First-principles data

| crystal | case | method | remark | theoretical electronic band gap (counting any defect levels) [eV] |
|---|---|---|---|---|
| wurtzite Al0.67Sc0.33N doped with 12.5% Gd on the cation sites | zero pressure, one Al26Sc16Gd6N48 SQS | HSE06 on r²SCAN+rVV10 geometries | this method missed its lab check; 4f levels left out | 4.1 |